Calculated properties

Compound  Space group  Theory  Volume [Å³/atom]
ordered Zr<sub>3</sub>In<sub>0.25</sub>Al<sub>0.75</sub>  P4/mmm, no. 123  r²SCAN  21.3
SmPr$_{2}$K$_{3}$Se$_{6}$  C2/m  r²SCAN+rVV10  30.5